{"formula": "gas-phase CH₂FCF₃ fragmenting into CH₂FCF₂ and atomic fluorine", "case": "parent molecule: 1,1,1,2-tetrafluoroethane", "xc": "ωB97M-V//ωB97X-D3(BJ)", "remark": "not checked against measurements", "0 K bond dissociation energy [eV]": 5.39}
{"formula": "the gas-phase dissociation C2HF5 → CHF2CF2 + F", "case": "parent molecule: pentafluoroethane", "xc": "PBE0-D3(BJ)//ωB97X-D3(BJ)", "remark": "not checked against measurements", "0 K bond dissociation energy [eV]": 5.21}
{"formula": "gas-phase dissociation P(OMe)3 → P(OMe)2 + OCH3", "xc": "ωB97M-V//ωB97X-D3(BJ)", "remark": "not checked against measurements", "0 K bond dissociation energy [eV]": 3.94}
{"formula": "gas-phase SiCl₂(AsH₃) fragmenting into SiCl(AsH₃) and atomic chlorine", "xc": "B2GP-PLYP-D3(BJ)//ωB97X-D3(BJ)", "remark": "not checked against measurements", "0 K bond dissociation energy [eV]": 4.17}